DFT results

Si/Ti-terminated C54-TiSi2(131) with one Si atom 4.6 Å below the surface replaced by Ir, a < b < c setting by BEEF-vdW on rescaled rev-vdW-DF2 geometries (remark: the same calculation in rev-vdW-DF2 missed its lab check on pure metals) → reaction energy ΔE for host + Ir(s) → Ir-substituted host + Si(s) 1.03 eV